## La$_{26}$As$_{13}$Te$_{11}$Br$_2$ (space group P1, No. 1), far pair
PET-MAD-S 1.6 (machine-learned potential) results
interaction energy of the pair (negative for attraction): 0.011 eV

## HgZn$_4$Te$_5$ (space group I$\bar{4}$m2, No. 119), S on the Te site (site 1 of 3), 1 in 25
r²SCAN results
substitution energy: -0.45 eV

## Y$_2$RhSi$_2$(010) slab (space group C2/m, No. 12), 4.2 Å film
r2SCAN+D3(BJ) results
work function: 3.37 eV

## RuSn4 (space group Ccce)
r²SCAN results
volume: 24.0 Å³ per atom

## BaB$_2$VO$_6$ (space group R$\bar{3}$, No. 148), Ge on the B site, 1 in 8
r²SCAN results
remark: doubtful: the run may have ended in a false, metastable or unconverged electronic or spin state
computed widest gap near the Fermi level: 1.359 eV
computed gap between filled and empty levels: 0.000 eV

## Nb2WMoC4 (space group P3m1)
HISS results
computed band gap: 0.00 eV

## Zr2TiC (space group P-6m2), P substituting for C, 1 in 8
MS-B86bl results
remark: doubtful: it includes the strain energy of another functional's geometry
substitution energy: 0.24 eV

## AgSn$_4$(101) slab (space group P4/nbm, No. 125), 8.8 Å film
GGA-PBEsol results
surface energy: 0.54 J/m²

## RuInPb (space group Imma, No. 74)
GGA-PBEsol results
density of states within about 0.4 eV of the Fermi level: 0.706 states/eV per atom
shear modulus (Hill average): 37.50 GPa
Young's modulus (Hill average): 100.0 GPa
highest zone-centre vibration of the computed cell: 214.0 cm⁻¹
Poisson's ratio (Hill average): 0.334
longitudinal speed of sound in a polycrystal: 3.770 km/s

## MnNb2S6 (space group C2/m), sheet, 2 layers
HSE results
remark: not the ground state
computed band gap: 0.00 eV

## Sr$_2$SnS$_3$ (space group C2/c, No. 15)
HISS results
remark: doubtful
hole mass (harmonic mean over directions): 0.454 m_e

## Al$_2$BP$_3$ (space group Cm, No. 8), neutral Al antisite on the P site (site 2 of 6), 72-atom cell, from the pure elements
PET-OMat-S (machine-learned potential) results
defect formation energy: 2.68 eV

## MnFe$_6$Al$_5$, (010)-oriented film, about 12 Å thick ({110} on the underlying cubic axes), with Ga for the outermost Al
LDA results
work function: 4.82 eV

## CaPdAlSi$_2$ (space group I$\bar{4}$m2, No. 119)
HSE results
density of states within about 0.4 eV of the Fermi level: 0.173 states/eV per atom

## RuRh$_2$Pt$_6$(100) slab (space group C2/m, No. 12), 8.2 Å film
GGA-PBEsol results
work function: 5.21 eV

## MgSe$_2$(010) slab (space group C2/m, No. 12), 8.9 Å film
MS0 results
electron affinity: 4.52 eV

## Fr$_2$HgF$_2$Cl$_2$ (space group I4/mmm, No. 139)
HSE results
energy of formation: -1.88 eV per atom

## W$_6$Ag (space group C2/m, No. 12)
GGA-PBEsol results
volume: 15.8 Å³ per atom

## RuIr$_6$Ga (space group P4/mmm, No. 123), neutral Ru-site vacancy, 32-atom cell
r²SCAN results
density of states within about 0.4 eV of the Fermi level: 0.803 states/eV per atom

## Sr$_2$PdAg (space group P4/mmm, No. 123), K on the Sr site, 1 in 16
GGA-PBEsol results
substitution energy: 1.14 eV

## SiGe (space group P-6m2)
TM results
computed widest gap near the Fermi level: 0.274 eV
computed gap between filled and empty levels: 0.274 eV
experiment: Si0.5Ge0.5 (alloy, amorphous): optical gap = 1.45 eV (film, hydrogenated a-Si,Ge:H, about 50 at.% Ge, glow discharge, Tauc plot)

## TiNi2Si3 (space group I4/mmm)
TM results
density of states within about 0.4 eV of the Fermi level: 0.454 states/eV per atom

## TaMo$_3$Ge$_4$Si$_4$ (space group Pm, No. 6), neutral Si-site vacancy (next to 2 Ge, 2 Mo, 2 Si and 2 Ta), 24-atom cell, from the pure elements
r²SCAN results
defect formation energy: 2.86 eV

## BaSc$_2$ZrO$_6$ (space group Pmn2$_1$, No. 31), Y on the Ba site, 1 in 4
GGA-PBEsol results
substitution energy: 0.21 eV